compound	symmetry	case	method	remark	effective defect formation energy in the stoichiometric compound at low temperature [eV]
orthorhombic HfAl	No. 63	one extra Hf atom, having taken the site of one Al, which it pushed off	RPBE + dilute-defect thermodynamics	not checked against measurements; may depend on the cell's size	3.78
cubic CoSi	No. 198	one extra Si atom, having taken the site of one Co, which it pushed off	RPBE + dilute-defect thermodynamics	not checked against measurements; may not be converged with the cell's size	5.92